compound	symmetry	case	method	remark	result
gas-phase reaction of AlH(CH3)2 with (CH3)2NNH2 to form Al(CH3N(CH3)NH)(CH3)2 by proton transfer and H2 elimination	-	-	ωB97X-D3(BJ)	-	activation entropy at 298 K and 1 bar (from separated reactants, singlet path) -181.9 J/(mol K); zero-point contribution to the activation enthalpy (from separated reactants, singlet path) -4.0 kJ/mol
TS2 (In(OH)F(H$_{2}$O)-NHIn(OH)$_{2}$(H$_{2}$O) + HCl, In–N cleavage, InN cluster model, aq.)	-	3 further explicit waters, etchant at 1 mol/L, its parts already together, a path on which the metal first binds the new group; at this point: In-N breaks and H transfer	ωB97M-V/SMD//B3LYP-D4	-	In-N Wiberg bond order (bond to the leaving group) 0.11; intrinsic atomic orbital charge on the central In 1.48 e; intrinsic atomic orbital charge on the leaving N -1.02 e
hafnium dioxide	Pca2$_{1}$	(F$_\text{O}$ + C$_\text{O}$) complex, charge 0, spin 1/2, on the O site with 3 Hf at a mean 2.10 Å and the O site with 4 Hf at a mean 2.18 Å, about C1 symmetry, nucleus: O with 4 Hf at 2.12 to 2.25 Å, 2.56 Å from the atom with the most spin	HSE06 hybrid DFT	this charge is never the stable one; the electron may be partly the host's own	principal ¹⁷O hyperfine value (smallest in size) -20.1 MHz; principal ¹⁷O hyperfine value (middle in size) -20.4 MHz; principal ¹⁷O hyperfine value (largest in size) -47.7 MHz; core-polarization part of the isotropic ¹⁷O hyperfine coupling 7.13 MHz
clean β2(2×4) reconstruction of GaAs(001)	-	neutral O atom on As's site, 2.55 nm² cell	r2SCAN+rVV10	includes a rearrangement of the surface	mean length of the O atom's bonds to the host (in the top atomic layer) 1.97 Å
bare In0.5Ga0.5As(110)	-	surface As atom (bonded to 2 Ga and In, and to Cl of the adsorbate; 0.6 Å below the adsorbate-free surface's top heavy atom) beside reacted Cl2 (split into Cl (on In) and Cl (on As)), coverage 0.69 per nm²	r2SCAN ΔSCF on r2SCAN+rVV10 geometries	its lab check passed, but had no case like this; the alloy is an ordered stand-in; other products may be lower	core-level As 3d5/2 binding-energy shift (relative to the substrate's own line) 1.22 eV; initial-state part of the As 3d5/2 shift (relative to the substrate's own line) 0.98 eV; final-state (screening) part of the As 3d5/2 shift (relative to the substrate's own line) 0.24 eV
amorphous 3:2:1 indium-gallium-zinc oxide	-	O atom (bonded to 3 In and 1 Ga at 1.83 to 2.29 Å), defect-free, quenched sample 3	r2SCAN with semicore states	such values missed their lab check; a learned potential made the glass	quadrupole coupling C_Q of ¹⁷O -3.42 MHz
wurtzite beryllia	-	Pd$_\text{i}$ defect	DD-RSH-CAM	a lower state may be missing; less sure for a partly filled d or f shell; the host's gap may be too wide; this method missed its lab check	transition level above valence band (+4/+3) 1.93 eV; transition level below conduction band (+4/+3) 9.73 eV; transition level above valence band (+3/+2) 2.90 eV; transition level below conduction band (+3/+2) 8.76 eV; transition level above valence band (+2/+1) 3.74 eV; transition level below conduction band (+2/+1) 7.92 eV
an O vacancy with 2 N in place of 2 O beside it near the interface of amorphous La2O3 on amorphous SiO2	-	1.8 Å into the amorphous La2O3 from interface 1	HSE06 hybrid DFT	one site in one model; involves a charge at which two N have bonded as N2 or its anion; the defect moves or rebonds away from this site	net spin moment (charge state +4) 0.00 μB
Os_1 on W(110)	-	-	r2SCAN+rVV10	this method missed its lab check on metal adatoms	adsorption energy from the free atom (negative if bound) -7.951 eV
alpha-cristobalite SiO$_{2}$ (101) surface carrying 4.9 × 10¹⁴ single silanols/cm²	-	band of the skeletal bend at CH bonded to two C and Ru (mixed with the bend of CH bonded to two C and Ru; skeletal bend at Ru bonded to five C and two O; the higher in wavenumber of 2 such; one mode per cell) at the reacting site before the step O-Ru(C5H5)* + HCOOH → O-Ru(O2CH)* + CpH (earlier: RuCp2 binds at O-H and loses Cp as CpH), 1.6 nm² cell	r2SCAN+rVV10	-	share of the named motion in the band 50 %
SiH$_{2}$I$_{2}$* → SiHI$_{2}$* + H* reaction on tmm-precovered (2.1 tmm/nm²) RuSi(110) of CsCl type with Ru/Si termination	-	0.97 nm² cell, tmm: trimethylenemethane	rev-vdW-DF2	the surface itself rearranges; the layer rearranges into a higher form than its reference, and a lower one may exist; the barrier may be too low, as DFT didn't follow the whole path	Si-H distance in the transition state (breaking bond) 2.75 Å; magnitude of the transition state's imaginary frequency (rigid slab) 181 cm-1; net Bader charge on the adsorbate in the transition state -0.39 e; zero-point correction to the forward barrier -0.04 eV
pristine GaN(10$\bar{1}$0)	-	C atom (in C5H7O2; bonded to 3 H and C; one of 2 alike) of reacted acetylacetone (enol) (split into C5H7O2 (on Ga) and H (on N)), coverage 1.01 per nm²	r2SCAN ΔSCF on r2SCAN+rVV10 geometries	not checked against measurements; other products may be lower	core-level C 1s binding-energy shift (relative to C bonded to 3 H and C in gaseous Hacac, a mean over 2 such atoms) -1.03 eV; initial-state part of the C 1s shift (relative to C bonded to 3 H and C in gaseous Hacac, a mean over 2 such atoms) 0.29 eV; final-state (screening) part of the C 1s shift (relative to C bonded to 3 H and C in gaseous Hacac, a mean over 2 such atoms) -1.32 eV